Computed values

La2CuAg2 [Amm2]
functional: r2SCAN meta-GGA
Ag 4d PDOS per atom integrated over occupied states: 9.7
occupied Ag 4d band center relative to the Fermi level: -5.23 eV

In6GaSn2 [C2/m]
functional: r2SCAN meta-GGA
Ga 4p PDOS per atom integrated over occupied states: 1.8
occupied Ga 4p band center relative to the Fermi level: -3.77 eV
Sn 5s PDOS per atom integrated over occupied states: 1.5
occupied Sn 5s band center relative to the Fermi level: -6.57 eV
Sn 5p PDOS per atom integrated over occupied states: 2.3
occupied Sn 5p band center relative to the Fermi level: -3.16 eV